| Compound | Space group | Case | Theory | Remark | ¹⁷⁷Hf isotropic hyperfine parameter a_iso [MHz] | Axial part (A∥ − A_iso)/2 of the ¹⁷⁷Hf hyperfine tensor [MHz] |
|---|---|---|---|---|---|---|
| monoclinic HfO₂ | P2₁/c, No. 14 | substitutional yttrium on the hafnium site next to an interstitial copper atom, charge -1, spin 1/2, about C1 symmetry, nucleus: Hf with 7 O at 2.04 to 2.26 Å, 4.28 Å from the atom with the most spin | DD-PBE0 on HSE06 geometries | hardly checked against measurements for such a metal; this charge is never the stable one; the orbital term is left out, and may be large; the isotropic part lacks core polarization | 41.2 | 1.29 |